Compound  Space group  System  Method  Result
Hf2Ti5N7  P-1  neutral N vacancy (site 4 of 4), 28-atom cell  r²SCAN  average displacement of first-nearest-neighbor atoms away from the defect site 0.069 angstrom; maximum displacement of a host atom from its unrelaxed position 0.088 angstrom
AlN  -  2D sheet  HSE  electron affinity 2.08 eV